* amorphous Al2O3 with 7.2 OH per nm², surface Al atom (bonded to 4 O, and to C of the adsorbate; 1.5 Å below the adsorbate-free surface's top heavy atom) beside reacted AlMe3 (split into C2H6Al (on O) and CH3 (on Al)), coverage 0.90 per nm²: PBEsol ΔSCF on r²SCAN+rVV10 geometries (remark: its lab check passed, but had no case like this; one small patch, and a learned potential made the glass; the surface is metastable, as it has a lower form; other products may be lower) Al 2p3/2 binding energy shift relative to the substrate peak -0.23 eV
* RuAl(110) (clean surface), Al atom (bonded to C and 2 Cl, and to 2 Ru and Al of the surface) of intact adsorbed AlMeCl2, areal coverage of 1.00 per square nanometer: r²SCAN ΔSCF on r²SCAN+rVV10 geometries (remark: not checked against measurements; at best metastable, as a reacted form is lower) core-level Al 2p3/2 binding-energy shift (relative to Al bonded to C and 2 Cl in gaseous AlMeCl2, after adding the adsorbate-free surface's work function) -3.58 eV, initial-state part of the Al 2p3/2 shift (relative to Al bonded to C and 2 Cl in gaseous AlMeCl2, after adding the adsorbate-free surface's work function) -0.82 eV, final-state (screening) part of the Al 2p3/2 shift (relative to Al bonded to C and 2 Cl in gaseous AlMeCl2, after adding the adsorbate-free surface's work function) -2.76 eV
* NiAl(110) (clean surface), surface Al atom (bonded to 6 Ni and 2 Al, and to C and Al of the adsorbate; 0.3 Å above the adsorbate-free surface's top heavy atom) beside intact adsorbed AlEt3, areal coverage of 1.08 per square nanometer: RPBE ΔSCF on r²SCAN+rVV10 geometries (remark: its lab check passed, but had no case like this) Al 2p3/2 binding energy shift relative to the substrate peak 0.20 eV